Calculations on CH3NC(CH2)O/Ru(10-11) with rev-vdW-DF2 yield a Bader net charge Q_ads of -0.83 e, a ΔΦ (after minus before adsorption) at one adsorbate per 0.93 nm² of -0.55 eV and a highest adsorbate normal-mode frequency (harmonic approximation) of 3060 cm⁻¹.